Calculated properties

DFT-LDA predicts that RuCu2Al in Pmmm has a DOS within ~0.2 eV of E<sub>F</sub> of 0.345 states/eV per atom and a mean magnitude of the group velocity on the Fermi surface of 5.109 10⁵ m/s.
DFT (PBEsol) predicts that Y<sub>2</sub>SiS in R-3m has a DOS within ~0.2 eV of E<sub>F</sub> of 0.319 states/eV per atom, a mean magnitude of the group velocity on the Fermi surface of 4.348 10⁵ m/s, a Hill shear modulus of 41.47 GPa, a Hill Young's modulus E<sub>H</sub> of 106.0 GPa, an elastic stiffness c11 of 119.8 GPa and an elastic stiffness c12 of 55.29 GPa.
r2SCAN meta-GGA predicts that IrC in P6<sub>3</sub>/mmc (keeping the IrB lattice) has a DOS within ~0.2 eV of E<sub>F</sub> of 0.732 states/eV per atom.
HSE06 hybrid DFT predicts that Mg<sub>2</sub>GaSi in Amm2 has a DOS within ~0.2 eV of E<sub>F</sub> of 0.158 states/eV per atom and a mean magnitude of the group velocity on the Fermi surface of 10.32 10⁵ m/s.
HSE06 hybrid DFT gives Co<sub>2</sub>N (dicobalt nitride) in Pnnm a DOS within ~0.2 eV of E<sub>F</sub> of 0.413 states/eV per atom.
HSE06 hybrid DFT gives Ge<sub>3</sub>C in R-3m a DOS within ~0.2 eV of E<sub>F</sub> of 0.060 states/eV per atom.
AM05 gives InSb in I41/amd a DOS within ~0.2 eV of E<sub>F</sub> of 0.529 states/eV per atom.
BEEF-vdW predicts that Ti<sub>3</sub>Co<sub>2</sub>Ga<sub>3</sub> in P-62m has a DOS within ~0.2 eV of E<sub>F</sub> of 0.551 states/eV per atom.
DFT (PBEsol) predicts that ordered Ba<sub>0.5</sub>Sr<sub>0.25</sub>Ca<sub>0.25</sub> in Cmm2 has a DOS within ~0.2 eV of E<sub>F</sub> of 1.224 states/eV per atom, a Hill shear modulus of 5.57 GPa, a Hill Young's modulus E<sub>H</sub> of 14.36 GPa, a free-carrier plasma energy averaged over all directions of 2.177 eV, a direction-averaged ρλ of 34.06 10⁻¹⁶ Ω m² and a Poisson's ratio (Voigt–Reuss–Hill average) of 0.289.
DFT (PBEsol) gives NbPtCu in P-6m2 a DOS within ~0.2 eV of E<sub>F</sub> of 0.656 states/eV per atom, a mean magnitude of the group velocity on the Fermi surface of 5.116 10⁵ m/s, a Hill shear modulus of 85.52 GPa, a Hill Young's modulus E<sub>H</sub> of 228.4 GPa, an elastic stiffness c11 of 386.9 GPa and an elastic stiffness c12 of 214.1 GPa.
r2SCAN meta-GGA predicts that δ-AuSn in P6<sub>3</sub>/mmc (-1.2% isotropic strain within the (0001) plane) has a DOS within ~0.2 eV of E<sub>F</sub> of 0.319 states/eV per atom, a mean magnitude of the group velocity on the Fermi surface of 11.95 10⁵ m/s, a strain-induced change in total energy of 3.407 meV/atom and a mean in-plane normal stress in the tension-positive convention of -1.965 GPa.
rev-vdW-DF2 gives TiGaN<sub>2</sub> in R3m a DOS within ~0.2 eV of E<sub>F</sub> of 0.360 states/eV per atom.